With PBE, we obtain for BaSrZrHfO6 (space group Pmmm) (at 10 gigapascals) a theoretical energy band gap of 3.48 eV. With PBE, we obtain for Ge7C (space group P3m1) (+3% shear strain between [0001] and [1-100]) (remark: doubtful) an electronic density of states near the Fermi level (within about 0.4 eV) of 0.121 states/eV per atom. Calculations on Ba2CrO3F (space group P4/nmm) with PBE+U yield a formation enthalpy of -3.05 eV per atom. Calculations on W2Se3Te (space group P3m1) (uniaxially strained by -1% along [11-20]) with rev-vdW-DF2 yield an average volume per atom of 21.6 A^3/atom. With PBEsol, we obtain for Ni3Hg2Ga (space group P4/mmm) a formation enthalpy of -0.09 eV per atom. With rigid-ion Morse (force field), we obtain for Sn2GeSiO8 (space group Pm) (+3% biaxial strain in the (001) plane, other dimensions held) a strain-induced change in total energy of 29.38 meV atom⁻¹ and a mean in-plane stress σ∥ (positive = tensile) of 14.02 GPa. With PBEsol, we obtain for PtPdSi2 (space group Pmn21) (on the lattice of PtNiSi2) an average nearest-neighbor distance ⟨dNN⟩ of 2.381 Å and an average distance from the Pd site to its 10 nearest neighbors of 2.573 Å. Calculations on AlBN2 (space group P-6m2) with LDA (VWN) yield a theoretical energy band gap of 2.27 eV.